compound; space group; functional; volume per atom [Å^3/atom]
Sn3CGe2; F222; PET-OMAD-S (machine-learned potential); 24
SnGeTe2; Cm; PBEsol; 29
Ge5SiN8; R-3m; PBEsol; 10
Si3Ge3N8; R-3m; PBEsol; 9